Calculated properties

## romarchite (SnO), (102) facet, top layer SnO, then SnO
r²SCAN+rVV10 results
isotropic part of the surface stress tensor (positive for tension): 0.2 N/m

## Sn3GeTe4 [R3m], (11-20) surface, ending in half a plane of Sn2Te2 over SnGeTe2
r²SCAN+rVV10 results
isotropic part of the surface stress tensor (positive for tension): 0.0 N/m

## In2Sn2S3 [C2/c], (110) facet, top layer In, then S
r²SCAN+rVV10 results
isotropic part of the surface stress tensor (positive for tension): -0.1 N/m

## hcp Sc, (10-11) facet, top layer Sc, then Sc
r²SCAN results
isotropic part of the surface stress tensor (positive for tension): 0.4 N/m

## Ba3SnP3 [P21/c], (010) surface, ending in Sn over P
r²SCAN+rVV10 results
isotropic part of the surface stress tensor (positive for tension): 0.8 N/m

## Sr2CaSn5 [Cmcm], (110) facet, top layer Sn, then Sn and 2 Sr
r²SCAN results
isotropic part of the surface stress tensor (positive for tension): 0.2 N/m

## SrO2 [I4/mmm], (001) facet, top layer O, then Sr
r²SCAN results
isotropic part of the surface stress tensor (positive for tension): 1.2 N/m

## Cu2HgSnS4 [I-42m], (001) facet, top layer a half layer of Cu, then 2 S
r²SCAN results
isotropic part of the surface stress tensor (positive for tension): -0.1 N/m

## UCr5P3 [P21/m], (100) facet, top layer Cr, then P and Cr
r²SCAN results
isotropic part of the surface stress tensor (positive for tension): 1.0 N/m

## HfTe5 [Cmcm], (021) facet, top layer a half layer of Te, then a half layer of Te and Te
r²SCAN+rVV10 results
isotropic part of the surface stress tensor (positive for tension): 0.3 N/m

## Sr2Mn2O5 [Pbam], (010) facet, top layer O, then Sr
r²SCAN+U results
isotropic part of the surface stress tensor (positive for tension): -0.6 N/m

## CaLa2Ag3 [P4/mmm], (100) surface, ending in half a plane of Ag over CaLa2
r²SCAN results
isotropic part of the surface stress tensor (positive for tension): 0.5 N/m

## rock-salt YTe, (100) facet, top layer YTe, then YTe
r²SCAN+rVV10 results
isotropic part of the surface stress tensor (positive for tension): 3.0 N/m

## marcasite-type FeP2 [Pnnm], (110) facet, top layer P, then P and 2 Fe
r²SCAN results
isotropic part of the surface stress tensor (positive for tension): 2.9 N/m

## C7H9Cl4Hg2NO [P-1], (010) facet, top layer Hg, then Cl
r²SCAN+rVV10 results
isotropic part of the surface stress tensor (positive for tension): 0.2 N/m

## Y2Ru2Si2C [C2/m], (20-1) facet, top layer YSi, then Ru
r²SCAN results
isotropic part of the surface stress tensor (positive for tension): 1.3 N/m